CdZnSnGeO6 (R3), neutral Sn interstitial, 40-atom cell; GGA-PBE; largest host-atom relaxation distance: 2.905 Å
Nb2CN (#166), point defect C_{i}^{0}, simulation box of 28 atoms; GGA-PBEsol; largest host-atom relaxation distance: 1.106 Å
TiP2S6 (#43), point defect Ti_{i}^{0}, simulation box of 36 atoms; GGA-PBEsol; largest host-atom relaxation distance: 0.576 Å
Mg2Zn3O5 (R3m), neutral Mg interstitial, 30-atom cell; GGA-PBE; largest host-atom relaxation distance: 0.820 Å
AlBN2 (#156), point defect O_{i}^{0}, (0001)-oriented, in-plane biaxial strain of -1.6%, supercell size 36 atoms; GGA-PBEsol; largest host-atom relaxation distance: 0.613 Å
Cu2Ca3O4Cl2 (#139), point defect F_{i}^{0}, simulation box of 44 atoms; r²SCAN; largest host-atom relaxation distance: 0.427 Å
CdSe (Fm-3m), neutral H interstitial, 32-atom cell; GGA-PBE; largest host-atom relaxation distance: 0.237 Å
Pb2SnSe3 (P2/m), neutral H interstitial, 24-atom cell; GGA-PBEsol; largest host-atom relaxation distance: 0.322 Å
Ge (P-3m1), neutral Ge interstitial, under +1.5% of biaxial strain in the (0001) plane, 36-atom cell; GGA-PBEsol; largest host-atom relaxation distance: 0.104 Å
B1 caesium chloride, point defect Cl_{i}^{0}, simulation box of 32 atoms; GGA-PBEsol; largest host-atom relaxation distance: 0.218 Å
ZrPdSn (F-43m), neutral O interstitial, 24-atom cell; r²SCAN; largest host-atom relaxation distance: 0.430 Å
hexagonal La2O3 (P-3m1), neutral Cu interstitial, 30-atom cell; GGA-PBEsol; largest host-atom relaxation distance: 0.187 Å
ordered Ba0.5Ca0.5NbO3 (#38), point defect O_{i}^{0}, simulation box of 30 atoms; GGA-PBE; largest host-atom relaxation distance: 0.731 Å
ordered Ge0.5Si0.5O2 (#82), point defect Cu_{i}^{0}, (001)-oriented, in-plane biaxial strain of -2%, supercell size 30 atoms; GGA-PBEsol; largest host-atom relaxation distance: 0.154 Å
rhombohedral BiFeO3 (R3c), neutral O interstitial, 30-atom cell; GGA-PBE; largest host-atom relaxation distance: 0.871 Å
GaN (P63mc), neutral Li interstitial, under +4.5% of biaxial strain in the (0001) plane, 36-atom cell; GGA-PBE; largest host-atom relaxation distance: 0.115 Å
ordered W0.5Mo0.5Se2 (#164), point defect W_{i}^{0}, simulation box of 36 atoms; rev-vdW-DF2; largest host-atom relaxation distance: 1.756 Å
barium palladium oxide (Ba2PdO3) (#71), point defect O_{i}^{0}, simulation box of 30 atoms; GGA-PBE; largest host-atom relaxation distance: 0.243 Å
BaSi6N8O (#44), point defect Si_{i}^{0}, simulation box of 32 atoms; r²SCAN; largest host-atom relaxation distance: 0.679 Å
scandium indium aluminum oxide (ScInAl2O6) (#164), point defect Al_{i}^{0}, simulation box of 30 atoms; GGA-PBEsol; largest host-atom relaxation distance: 0.323 Å
Zr (Fm-3m), neutral O interstitial, 27-atom cell; GGA-PBEsol; largest host-atom relaxation distance: 0.020 Å
In3Ga2PAs4 (Cm), neutral In interstitial, 30-atom cell; GGA-PBEsol; largest host-atom relaxation distance: 2.686 Å
barium silicide (Ba5Si3) (#130), point defect N_{i}^{0}, simulation box of 32 atoms; r²SCAN; largest host-atom relaxation distance: 0.493 Å
CdO (F-43m), neutral Cd interstitial, 32-atom cell; GGA-PBEsol; largest host-atom relaxation distance: 1.459 Å